wakefieldite (yttrium orthovanadate) by r2SCAN+rVV10 → crystallographic density Dx 4.28 g/cm^3, energy above the convex hull of competing phases -192 meV atom⁻¹, cohesive energy of the solid 6.78 eV atom⁻¹ [measured: density = 4.23 g/cm³ (zircon, single crystal)]
alpha-TiY2O5 by derived from HSE06, and from the study of self-trapping (r2SCAN, with the carrier's self-interaction removed), with any spin-orbit correction → calculated conduction band minimum relative to the small hole polaron level, with any spin-orbit correction to Eg 3.34 eV
Ta2Zn2Mg2O9 [P-3c1] by DFT-r2SCAN → modulus of rigidity 66 GPa, Young modulus 177 GPa
GaFe3La2Ba4O12F2 [P4mm] by r2SCAN+U → calculated bandgap 2.3 eV
CaBr2 (calcium bromide) [Pa-3], (201) surface plane by r2SCAN+rVV10 → surface formation energy 0.4 J m-2
TiDy10Si9O34 [Cm] by derived from HSE06, and from the study of self-trapping (r2SCAN, with the carrier's self-interaction removed), with any spin-orbit correction (remark: 4f levels left out) → calculated conduction band minimum relative to the small hole polaron level, with any spin-orbit correction to Eg 0.97 eV
FeRuP [P-62m], (10-10) surface by DFT-r2SCAN → E_vac − EF 4.7 eV
TiNb2WMoTc2 [Pnma] by DFT-r2SCAN → modulus of rigidity 118 GPa, Young modulus 304 GPa
WO3 (tungsten(VI) oxide) [Pbcm], (10-1) surface plane by DFT-r2SCAN → surface formation energy 0.9 J m-2
V2Cu5NaO12 [Pn-3], neutral oxygen monovacancy (v_O), O-rich by DFT-r2SCAN → formation energy E_f 0.7 eV
Na2La2Hf5Be11 [R-3m], (0001) surface, another cut by r2SCAN+rVV10 → surface formation energy 0.2 J m-2
ordered MoSn15Ge7.5Si7.5Bi [P1] by DFT-r2SCAN → calculated bandgap 0.0 eV
Sc2O2Se [P63/mmc], N on O's site by the study of a defect (r2SCAN+rVV10, against HSE06's band edges) → E_f(defect) at EF = (EV + EC)/2 for the most favorable chemical potentials 0.25 eV
Tl2SbF7 [P-1] by DFT-r2SCAN → net magnetic moment μ 0.0 μ_B/atom
V7Te [Im-3m] by DFT-r2SCAN → bulk modulus K 190 GPa
InCsH4 [Pnma] by DD-r2SCANH with spin-orbit coupling → calculated bandgap 7.4 eV